Na2H4NiSe2O10 (space group P-1); DFT-PBE (remark: doubtful: the differences between the cells may be largely numerical noise or rounding); me*: 4.28 m₀
Zr3GeO8 (space group Pmmm); LAK; me*: 0.39 m₀
hexagonal Na3Sb (space group P63/mmc), -0.75% biaxial strain in the (0001) plane; DFT-PBEsol; me*: 0.07 m₀
InGa5Te6, sheet; r2SCAN+D3(BJ); me*: 0.36 m₀
InGa4AlAs6 (space group P3m1), -1% axial strain in the [0001] direction; DFT-PBEsol (remark: doubtful: the gap is so narrow that the bands may be inverted); me*: 0.03 m₀
RbCuTiN2 (space group P-4m2), -3% axial strain in the [100] direction; DFT-r2SCAN (remark: doubtful); me*: 0.44 m₀
Cu2SnO3 (space group Cc); DFT-PBE (remark: doubtful: the gap is so narrow that the bands may be inverted); me*: 1.75 m₀
In2Ga3N5 (space group R3m); DFT (LDA); me*: 0.08 m₀
HfO2 (space group C2/m); DFT-r2SCAN; me*: 2.41 m₀
TiSiO4 (space group F-43m); DFT-r2SCAN; me*: 3.84 m₀
Sb4S3Se3 (space group Pm), +0.5% uniaxial strain along [010]; r2SCAN+D3(BJ); me*: 0.39 m₀
InGaAl2O6 (space group Cm), +1.5% biaxial strain in the (100) plane; PBE+D3(BJ); me*: 0.30 m₀
BiAlO3 (space group R3m), P = 5 GPa; GLLB-SC; me*: 0.33 m₀
CsLaSb2O7 (space group P4/mmm); DFT-r2SCAN; me*: 0.28 m₀
ScGa3O6 (space group P-3m1), fixed ScIn3O6 cell; r2SCAN+rVV10; me*: 0.25 m₀
W3MoSe6Te2 (space group P3m1), -0.75% biaxial strain parallel to (0001); rev-vdW-DF2; me*: 0.51 m₀
Pb2ZrTiO6 (space group Pmm2), -0.5% biaxial strain in the (001) plane; DFT-PBEsol (remark: doubtful); me*: 1.03 m₀
CdZn3SSe3 (space group R3m), +2% uniaxial strain along [1-100]; DFT (LDA); me*: 0.09 m₀
Cs2SnPbI6 (space group P4/m); DFT-PBE; me*: 0.17 m₀
CaPbZr2O6 (space group P4/mmm); DFT-PBEsol (remark: doubtful); me*: 0.69 m₀
LaYAlScO6 (space group R3); DFT-PBEsol; me*: 0.63 m₀
Ga2Al5As7 (space group C2), +1.5% biaxial strain parallel to (100); DFT-PBEsol (remark: doubtful); me*: 0.34 m₀
KLiNb2O6 (space group C2); rSCAN (remark: doubtful); me*: 2.89 m₀
SnSi5C6 (space group Pm); GFN1-xTB (tight binding); me*: 0.42 m₀
AgNbCl6, sheet; DFT-PBEsol; me*: 1.71 m₀
RbMg2AsSe (space group I-4m2); BLYP; me*: 0.14 m₀
GeSi7C8 (space group R3m); GFN1-xTB (tight binding); me*: 0.58 m₀
Mg2SiO4 (space group Fd-3m); PBEsol+D3(BJ); me*: 0.39 m₀
PbCd2S3 (space group Cc), Cc ordered phase; DFT-PBE; me*: 0.70 m₀
Al4AsPSb2 (space group Fmm2); DFT-r2SCAN (remark: doubtful); me*: 0.31 m₀
Mg2CdZnSe4 (space group P4mm); mBJ (remark: doubtful); me*: 0.30 m₀
Mg3HgS2Se2 (space group Cm); DFT (LDA); me*: 0.14 m₀